DFT (r2SCAN) gives tetragonal Co<sub>4</sub>Pd<sub>4</sub>Ni (space group I4/mmm, #139) a net magnetization of 1.08 Bohr magnetons per atom.
DFT (r2SCAN) predicts that orthorhombic VPtGa (space group Cmcm, #63) (-1.5% strain applied along the [010] axis) has a net magnetization of 0.00 Bohr magnetons per atom.